| Compound | System | Theory | Remark | Result |
|---|---|---|---|---|
| clean bixbyite In2O3(111) surface | F atom (bonded to 2 In of the surface; F-surface In 2.21 to 2.30 Å) of reacted NF3 (split into NO (with O from the slab, on O) and 3 × F (on In)), coverage = 0.56/nm2 | HSE06 ΔSCF on r²SCAN+rVV10 geometries | not checked against measurements; other products may be lower | ΔBE(F 1s) vs. F bonded to N in NF3(g) -5.29 eV |
| (101)-oriented α-cristobalite SiO2 with a single-silanol surface concentration of 4.9 × 10¹⁴ cm⁻² | F atom (bonded to Si of the surface) of reacted ClF3 (split into ClF2HO (with OH from the slab, with no bond to the surface) and F (on Si)), coverage = 0.61/nm2 | HSE06 ΔSCF on r²SCAN+rVV10 geometries | not checked against measurements; other products may be lower | F 1s core-level shift vs. the mean of the 3 F atoms bonded to Cl in gas-phase ClF3 -0.61 eV |
| clean m-ZrO2(-111) | F atom (bonded to N; one of 3 alike) of intact adsorbed NF3, coverage = 0.75/nm2 | r²SCAN ΔSCF on r²SCAN+rVV10 geometries | not checked against measurements; at best metastable, as a reacted form is lower; less sure, as electrons probably drifted into a level that the hole pulls down | ΔBE(F 1s) vs. F bonded to N in NF3(g) -1.00 eV; final-state component ΔE_final of the F 1s shift from F bonded to N in NF3 gas -1.94 eV |
| hydroxyl-covered wurtzite-type ZnO(0001) bearing 5.6 bridge-bonded OH groups per square nanometer | F atom (bonded to Cl) of intact adsorbed ClF3, coverage = 0.92/nm2 | HSE06 ΔSCF on r²SCAN+rVV10 geometries | not checked against measurements; the slab has an unscreened polarization field; partly dissociated, with a bond stretched by over 18%; at best metastable, as a reacted form is lower; a bond of the surface opens; less sure, as electrons probably drifted into a level that the hole pulls down | F 1s core-level shift relative to F bonded to Cl in gas-phase ClF3 (heavy-atom neighbor at 1.71 Å) -3.73 eV |
| clean anatase TiO2(101) | F atom (in C4F6; bonded to C; F-C 1.30 Å) of reacted hexafluorobutadiene (rearranged), coverage = 0.86/nm2 | PBEsol ΔSCF on r²SCAN+rVV10 geometries | not checked against measurements; other products may be lower | F 1s binding energy shift with respect to the F–C (1.35 Å) F of the free C4F6 molecule 0.61 eV |
| 4H-silicon carbide | Ga–F defect pair (Ga_Si–F_i), 4H polytype, charge 0, on the Si site with 4 C at 1.89 to 1.90 Å, atom: F with 1 C at 1.47 Å and 1 Ga at 1.83 Å, part of the defect | r²SCAN ΔSCF | such values missed their lab check, which had only other elements | F 1s core-level binding energy shift relative to substitutional F on the C site in charge state +1 -0.79 eV; initial-state component of the F 1s XPS chemical shift, referenced to fluorine substituting for carbon in the +1 charge state -0.62 eV; core-hole screening contribution to the F 1s binding-energy shift with respect to substitutional F_C with charge +1 -0.17 eV |
| clean m-HfO2(-111) | F atom (in F4W; bonded to W, and to Hf of the surface; F-W 2.25 Å, F-surface Hf 2.06 Å) of the adsorbed product of the step WF5* → WF4* + F* (earlier: WF6 dissociates at its bond to F), coverage = 0.76/nm2 | HSE06 ΔSCF on r²SCAN+rVV10 geometries | not checked against measurements; the product may have lower forms | ΔBE(F 1s) vs. F bonded to W in WF6(g) -3.42 eV |
| bare (111)-oriented aluminum surface | F atom (bonded to Mo, and to Al of the surface; one of 3 alike) of intact adsorbed MoF6, coverage = 0.91/nm2 | r²SCAN ΔSCF on r²SCAN+rVV10 geometries | not checked against measurements; at best metastable, as a reacted form is lower | F 1s binding energy shift relative to F bonded to Mo in gas-phase MoF6 (work function of the adsorbate-free surface added) -3.77 eV; F 1s BE shift, initial-state part (adsorbate-free surface WF added, reference: F bonded to Mo in gas-phase MoF6) -1.75 eV; F 1s BE shift due to final-state effects, referenced to F bound to Mo in MoF6 vapor (WF of the adsorbate-free surface added to the BE) -2.02 eV |
| Si(100)-2×1 surface saturated with H–Si–Si–OH dimers, all oriented the same way within a row | F atom (bonded to Si of the surface; one of 3 alike) of reacted ClF3 (split into Cl (on Si) and 3 × F (on Si)), coverage = 0.85/nm2 | PBEsol ΔSCF on r²SCAN+rVV10 geometries | not checked against measurements; the surface is metastable, as it has a lower form; other products may be lower | F 1s core-level shift vs. the mean of the 3 F atoms bonded to Cl in gas-phase ClF3 -3.60 eV |
| bare a-Al2O3 | F atom (in CF; bonded to C) of reacted CF2 (split into CF (on Al and O) and F (on Al)), coverage = 0.90/nm2 | HSE06 ΔSCF on r²SCAN+rVV10 geometries | not checked against measurements; one small patch, and a learned potential made the glass; other products may be lower | ΔBE(F 1s) vs. F bonded to C in CF2(g) -2.14 eV |
| gallium nitride | F–Sc defect pair (FN–ScGa), charge 0, atom: F with 2 Ga at 1.92 to 2.13 Å and 1 Sc at 2.05 Å, part of the defect | r²SCAN ΔSCF | such values missed their lab check, which had only other elements | F 1s core-level binding energy shift relative to substitutional F on the N site in charge state +2 -1.67 eV; initial-state component of the F 1s XPS chemical shift, referenced to fluorine substituting for nitrogen in the +2 charge state -1.95 eV; core-hole screening contribution to the F 1s binding-energy shift with respect to substitutional F_N with charge +2 0.28 eV |